Simulation summary

| formula | symmetry | method | cell volume per atom [Å³ per atom] |
|---|---|---|---|
| Sr4Ga6O12Te | No. 217 | MACE-MPA-0 (machine-learned potential) | 20 |
| Lu4O4HF3 | No. 6 | SevenNet-l3i5 (machine-learned potential) | 12 |